First-principles data

Formula & Space group & Case & Theory & Result \\
\hline
rhombohedral perovskite lanthanum gallium oxide & - & +1.5% biaxial strain in the (0001) plane & GGA-PBE & lowest zone-centre optic mode frequency (negative when imaginary) 40.82 1/cm \\
Cd2SeS & Pmn21 & - & Stillinger-Weber (force field) & V/N 26.2 Å³/atom \\